DFT results

With HSE06+D3(BJ), we obtain for a Se vacancy with added H near the interface of amorphous HfO2 on monolayer WSe2 (1.6 Å into the monolayer WSe2 from interface 1) (remark: one site in one model; this method missed its lab check) an isotropic W-183 hyperfine coupling of the atom with the most spin (charge state 0) of -0.6 MHz.

With HSE06, we obtain for substitutional tungsten (W_Ga) with additional hydrogen near the a-HfO2/a-InGa3Zn2O8 heterointerface (1.5 Å into the a-InGa3Zn2O8 from interface 1) (remark: one site in one model; this method missed its lab check) an isotropic W-183 hyperfine coupling of the atom with the most spin (charge state +3) of -155.1 MHz.